Simulation summary

Task: estimate the r2SCAN result for tetragonal MnPdAuZn [I-4m2].
Answer: abs(m<sub>spin</sub>) on Mn (SOC) 4.14 μ_B

Q: What does r2SCAN give for MgRu5Ga6 [Immm]?
A: The density of states at the Fermi energy is 0.21 per eV per atom.

Task: estimate the r2SCAN+U result for monoclinic K<sub>2</sub>MnPO<sub>3</sub>F<sub>4</sub> [P2<sub>1</sub>/c].
Answer: net spin moment 0.00 Bohr magnetons per atom

Task: estimate the r2SCAN+rVV10 result for CsBiMnSe3 [Cmcm].
Answer: abs(m<sub>spin</sub>) on Mn (SOC) 4.21 μ_B